Computed values

Calculations on Cu3Ta7O19 (P63/m) with r2SCAN with spin–orbit coupling (remark: The undoped crystal's own electrons and holes change the coefficient by 10 μV/K or more up to 10¹⁸ per cm³ at 900 K, and the second set's often at heavier doping and lower temperature too. Those values hang on the gap, and on giving electrons and holes the same relaxation time. r2SCAN usually makes a gap too narrow. In the DFT code and without spin-orbit coupling, HSE06 gives these bands a gap of 2.45 eV) yield a ratio of electrical conductivity to relaxation time at 900 K without doping of 0.0033 ×10¹⁸ per Ω m s.
Calculations on SnB2S4 (Cccm) with r2SCAN (remark: has imaginary modes) yield a softest phonon mode frequency (negative if unstable) of -27 1/cm and an upper limit of the phonon spectrum of 782 1/cm.